{"compound": "monoclinic KO3Cl", "space_group": "P21/m", "system": "(010) surface, 11.2 Å film", "method": "DFT-PBEsol", "ionization potential (IP) [eV]": 6.8}
{"compound": "Ga3TeSeS", "system": "nanosheet", "method": "hybrid DFT (HSE06)", "remark": "doubtful: the run may have ended in a false, metastable or unconverged electronic or spin state", "ionization potential (IP) [eV]": 6.2}
{"compound": "NaKTe", "space_group": "Pnma", "system": "(001) facet, 4.7 Å thick", "method": "BLYP", "ionization potential (IP) [eV]": 2.6}
{"compound": "SnGeSb4Te8", "space_group": "P2/m", "system": "nanosheet, layer count 1", "method": "rev-vdW-DF2", "ionization potential (IP) [eV]": 5.0}
{"compound": "LaOI", "space_group": "P4/nmm", "system": "sheet, 1 layer", "method": "optB86b-vdW", "ionization potential (IP) [eV]": 6.7}
{"compound": "ZrGeTe4", "space_group": "Cmc21", "system": "(110) facet, 3.8 Å thick", "method": "HSE06@PBE", "ionization potential (IP) [eV]": 5.4}
{"compound": "hexagonal GaS", "system": "nanosheet, 2-layer", "lab value": "GaS (P63/mmc): ionisation energy = 6.5 eV", "method": "DFT (LDA)", "ionization potential (IP) [eV]": 6.2}
{"compound": "diamond (C)", "system": "(110) facet, 20.1 Å film with H-terminated surfaces", "method": "DFT-PBEsol", "ionization potential (IP) [eV]": 2.9}
{"compound": "Sn3TiS7Se", "system": "point defect V_Sn⁰ (next to 5 S and 1 Se) in a sheet, 36-site supercell", "method": "revPBE", "remark": "doubtful", "ionization potential (IP) [eV]": 5.8}
{"compound": "ordered ZnSe0.5Te0.5", "space_group": "P3m1", "system": "(11-20) facet, 6.2 Å thick", "method": "DFT (LDA)", "ionization potential (IP) [eV]": 5.8}
{"compound": "AlN", "space_group": "Fm-3m", "system": "(110) facet, 10.0 Å thick", "lab value": "AlN (P63mc): ionisation energy = 9.5 eV (air-exposed epitaxial film, unchanged after sputter and anneal, synchrotron ARUPS)", "method": "LAK", "ionization potential (IP) [eV]": 4.7}
{"compound": "ordered Hf0.25Zr0.75Se2", "space_group": "P-3m1", "system": "nanosheet, 2-layer", "method": "PBE+D3(BJ)", "ionization potential (IP) [eV]": 5.5}